According to HSE, the (11-20) surface of Ti3Ru4Zn [R-3m] (10.7 Å film) (remark: doubtful: it includes the strain energy of another functional's geometry) has a γ$_{surf}$ of 2.58 J m⁻².

According to HSEsol, HfV$_6$P$_4$ [P-6m2, #187] has a density of electronic states g(E) within roughly 0.4 eV on either side of the Fermi level of 0.566 states/eV per atom.

According to GW (G₀W₀@PBEsol), rock-salt TiO has a density of electronic states g(E) within roughly 0.4 eV on either side of the Fermi level of 0.732 states/eV per atom.

At the r²SCAN level, the Hf$_3$BSe$_3$(010) surface [P2$_1$/m, #11] (film thickness 3.6 Å) shows a mean nearest-neighbor separation of 2.360 Å, a film thickness t from the outermost nuclear positions of 3.397 Å and a shortest interatomic contact of 2.150 Å.